TaS3 in P21/m, (101) surface by r2SCAN+rVV10 → surface energy per unit area 0.30 J/m2
triclinic Ca15Hf2O48Tc2Ti13 in P1, (001) slab by r2SCAN → surface energy per unit area 1.26 J/m2
tetragonal Ga2TaZn in P4/mmm by r2SCAN → average volume per atom 15.3 A^3/atom
monoclinic IrO4Ta in C2/c by r2SCAN → EST (electron) 0.16 eV, separation between the self-trapped electron level and the bottom of the conduction band 1.02 eV
hexagonal Ga2Y in P6/mmm, (11-20) slab by r2SCAN → work function 4.28 eV
trigonal Br2Ge2I2PdTe2 in P-3m1 by rev-vdW-DF2 → theoretical band gap Eg 0.27 eV
Ni3CoTe8 in C2/m by r2SCAN → D_calc 7.37 g/cm3, energy above the convex hull of competing phases -2 meV/atom, crystal binding energy relative to isolated atoms 3.29 eV/atom, density of states at the Fermi level 0.42 per eV per atom
orthorhombic Hf3N4 in Pnma by an optimally tuned hybrid (PBE-based, with a spin-orbit correction) → offset of the lowest direct gap above the band gap, calculated with the optimally tuned hybrid 0.00 eV
orthorhombic Ho2NiSn6 in Cmmm by r2SCAN (remark: 4f moments left out) → magnetic moment per atom 0.00 μB/atom
CaBe2N2 in I4/mcm by G0W0 from r2SCAN → theoretical G₀W₀+SOC gap difference Eg(direct) − Eg(fundamental) 0.11 eV
triclinic CrNi3O12Se2 in P-1 by HSE06 → theoretical band gap Eg 3.42 eV
tetragonal As2CdMg2 in P42/nmc, spin-paired calculation by r2SCAN → average volume per atom 24.2 A^3/atom
CdZrO3 in R-3 by r2SCAN → modulus of rigidity (G) 49 GPa, Young's modulus E 133 GPa
tetragonal Ir5Nb3 in I4/mmm by BEEF-vdW → magnetic moment per atom 0.00 μB/atom
triclinic Co9Ga8Sb2 in P-1, (10-1) slab by r2SCAN → work function 4.57 eV
ZnMoO4 in Cmcm by r2SCAN → D_calc 4.78 g/cm3, energy above the convex hull of competing phases 16 meV/atom, crystal binding energy relative to isolated atoms 5.04 eV/atom [measured: ZnMoO4 (P-1): density 4.34 g/cm³]